Crystal & System & Method & Remark & Result \\
\hline
magnesium oxide MgO & Au-on-Mg substitution (Au$_{\mathrm{Mg}}$), charge 0, spin 1/2, about D4h symmetry, nucleus: O with 5 Mg at 1.93 to 2.10 Å and 1 Au at 2.36 Å, 2.36 Å from the atom with the most spin, mean of 2 alike & HSE & - & isotropic part of the ¹⁷O hyperfine tensor 10.5 MHz; uniaxial hyperfine constant b of the oxygen-17 nucleus (A∥ = a + 2b) 1.20 MHz; electric quadrupole interaction constant eQV_zz/h of O-17 0.10 MHz; site spin magnetisation (Voronoi-cell integration) -0.013 electrons; atomic s spin population ρ$_s$ (PAW sphere) -0.001 electrons; p-orbital spin population in the atom's PAW sphere -0.010 electrons \\
hydroxylated rutile SnO2(110), with 4.7 terminal OH and 4.7 bridging OH per nm² & ordered monolayer of the silanetriol C8H20O3Si (O-H* + R-Si(OH)3 → O-Si(OH)2R* + H2O, R = octyl), coverage 4.66 molecules nm⁻², 2 per surface cell & optB88-vdW on rev-vdW-DF2 geometries & this kind of calculation missed its lab check; sensitive to the slab's thickness; such changes were mostly too negative; the silanes aren't cross-linked & vacuum level shift ΔE$_{vac}$ on coating, excluding band bending -0.04 eV \\
diamond (C) & substitutional S dopant neighboring a H interstitial defect (S$_{\mathrm{C}}$–H$_{\mathrm{i}}$), net charge -1 e & r²SCAN & such values missed their lab check; one k-point can split like atoms by about 0.3 eV & initial-state C 1s BE shift vs. the perfect crystal (avg. of 2 atoms, 1.7 Å from defect center) -1.71 eV; C 1s E$_B$(defective) − E$_B$(pristine) in the initial-state picture for an atom 1.8 Å from the defect centre -1.62 eV; initial-state C 1s BE shift vs. the perfect crystal (avg. of 2 atoms, 2.0 Å from defect center) -0.69 eV; C 1s E$_B$(defective) − E$_B$(pristine) in the initial-state picture for an atom 2.1 Å from the defect centre -0.63 eV; C 1s E$_B$(defective) − E$_B$(pristine) in the initial-state picture for an atom 2.2 Å from the defect centre -0.65 eV; C 1s binding energy shift from the defect-free crystal in the initial-state approximation, for one atom 2.4 Å from the defect centre (lower value of 2 site types at this distance) -1.24 eV \\
8-formula-unit perovskite BaZrO$_3$ cell containing 1 Ga and 1 Ta in place of Zr atoms & most stable ordering identified (P4/m), optimized at zero stress & r2SCAN+rVV10 & not checked against measurements; its symmetry isn't settled & average bond length at the Ga sites 2.055 Å; min. Ga bond length 2.038 Å; CN_eff(Ga) 6; maximum displacement of gallium atoms from their ideal sites 0.00 Å; maximum displacement of oxygen atoms from their ideal sites 0.08 Å \\
near-interfacial aluminum vacancy in the Al$_2$O$_3$/Al$_{0.25}$Ga$_{0.75}$N(0001) system & 0.8 Å inside Al$_{0.25}$Ga$_{0.75}$N from its Ga-polar (0001) interface with Al$_2$O$_3$ (interface 1), bonded to 3 N and 1 O & r²SCAN & one site in one model; includes a wider rearrangement of the stack; not converged with the cell's size; the same calculation in HSE06 missed its lab check & Fermi level position above the Al$_{0.25}$Ga$_{0.75}$N VBM where the stable charge state changes between +2 and +1 1.13 eV; Fermi level position above the Al$_{0.25}$Ga$_{0.75}$N VBM where the stable charge state changes between +1 and -1 1.13 eV \\
a-In-Zn-O (In:Zn = 2:1) containing an O_i defect & at a site where it rests at charge 0 as a peroxide ion, with O bonded to In at 2.21 Å, In at 2.27 Å, In at 2.27 Å, and O bonded to In at 2.09 Å, In at 2.36 Å, In at 2.64 Å, Fermi level at the conduction band minimum, against ½O2 & r²SCAN & a learned potential made the glass; not checked against measurements, and a related check on crystals missed; one site in one model; includes a lasting rearrangement of the glass & E$_f$ (q = -2) -0.51 eV \\
elementary step CHCCHCC* → CHCCCC* + H* at the Al/Ru-terminated (110) surface of RuAl & - & optB88-vdW//rev-vdW-DF2 & not checked against measurements & reaction energy with each species adsorbed separately 0.73 eV \\
diffusion of nickel along the Σ3 (112)[1$\bar{1}$0] symmetrical tilt grain boundary in face-centered cubic aluminum & - & RPBE & the same calculation in r2SCAN missed its lab check & E$_{segr}$ vs the solute in its ground-state site in bulk Al (<0 = bound) -0.54 eV \\
gallium phosphide GaP & Cd-on-Ga substitution neighboring a missing P atom (Cd$_{\mathrm{Ga}}$–V$_{\mathrm{P}}$), energetically preferred configuration in each charge state & DD-r2SCAN & the spin is unsure; not checked against measurements & lowest of the three principal elastic dipole components, charge -2, Fermi level pinned to the VBM (positive = lattice dilation) -13.4 eV; intermediate principal value of the elastic dipole tensor (positive = expansive) for charge state -2, Fermi level at the VBM -11.6 eV; largest principal elastic dipole component, q = -2, Fermi level referenced to and set at the VBM (positive sign for lattice dilation) 2.4 eV \\
4H-SiC & Cl-on-C substitution neighboring a N-on-C substitution (Cl$_{\mathrm{C}}$–N$_{\mathrm{C}}$), energetically preferred configuration in each charge state & DD-r2SCAN & not checked against measurements & (1+/0) level relative to the valence band maximum 2.74 eV; pressure coefficient of ε(+1/0) − E$_V$ 6 meV/GPa; rate of change with pressure of E$_C$ − E$_T$ for the (+1/0) level -4 meV/GPa \\
hydroxylated (001) surface of monoclinic HfO$_2$ with 7.6 bridging OH groups per nm² & band of the O-H stretch of hydrogen-bonded OH bonded to two Hf (the highest in wavenumber of 3 such; one mode per cell) at the reacting site before the step O-H* + (O)2HfCl2* → (O)3HfCl* + HCl (earlier: HfCl4 binds at O-H and loses Cl as HCl, then the grafted group loses Cl as HCl to another O-H; one surface proton had also moved), computational cell 1.1 nm² in area & rev-vdW-DF2 & - & bond length averaged over the stretching bonds 0.999 Å \\
(0001) face of ruthenium with 25% of its hcp hollows filled by oxygen in a 2×2 superstructure & Si atom (bonded to 3 H and N, and to Ru of the surface) of intact adsorbed SiH3(NEt2), surface coverage 0.99 nm⁻² & PBEsol ΔSCF on r2SCAN+rVV10 geometries & not checked against measurements; at best metastable, as a reacted form is lower & core-level Si 2p3/2 binding-energy shift (relative to Si bonded to 3 H and N in gaseous SiH3(NEt2), after adding the adsorbate-free surface's work function) -0.77 eV \\